compound, space group, method, conduction-band effective mass [mₑ]
Ti₂Pd₂AlP, R3m, DFT (LDA), 0.69